DFT results

Calculations on the (11-20) surface plane of MgSn4Te5 (No. 166) (8.8 Å thin film) with HSE06 (remark: doubtful: it includes the strain energy of another functional's geometry) yield a surface formation energy of 0.17 J m-2.
Calculations on ordered HfTe0.75Se0.25 (No. 5) with optB88-vdW (remark: doubtful: it includes the strain energy of another functional's geometry) yield an alloy formation enthalpy from the I41md parent compounds HfSe and HfTe of 34.07 meV atom⁻¹.
Calculations on C(Zn) in zinc telluride (substituted fraction x = 1/16) with MACE-MPA-0+D3(BJ) (machine-learned potential) yield a substitution energy of 5.37 eV.
Calculations on Sr5Zn2 (No. 15) with r2SCAN yield a DOS within ~0.4 eV of EF of 1.118 states/eV per atom.